First-principles data

Within r2SCAN+U+rVV10, C$_{6}$H$_{12}$CuN$_{6}$O$_{10}$ (P$\bar{1}$) is found to have an electrons per atom (filled shells, Cu 3d) of 9.2, a band centre from the valence band top (filled shells, Cu 3d) of -3.50 eV, an electrons per atom (filled shells, C 2p) of 2.2, a band centre from the valence band top (filled shells, C 2p) of -6.03 eV, an electrons per atom (filled shells, O 2p) of 4.6 and a band centre from the valence band top (filled shells, O 2p) of -3.50 eV.
lanthanum gallium silicide (LaGaSi) (P3m1) was studied in r2SCAN, where its electrons per atom (filled shells, Ga 4p) equals 2.1, its band centre from the Fermi level (filled shells, Ga 4p) equals -3.54 eV, its electrons per atom (filled shells, Si 3p) equals 2.8 and its band centre from the Fermi level (filled shells, Si 3p) equals -3.43 eV.